Calculated properties

Q: What does the Wannier-Mott model (on r2SCAN's masses and permittivity) give for Zn₄AgTe₄Br (R3m)?
A: The radius of the exciton by the Wannier-Mott model is 40.5 Å and the binding energy of the exciton by the Wannier-Mott model is 0.025 eV.

Q: What does r2SCAN meta-GGA give for Ba2Ni3 (P-3m1) (remark: the magnetic order is undecided)?
A: The magnetic moment is 0.09 μB/atom.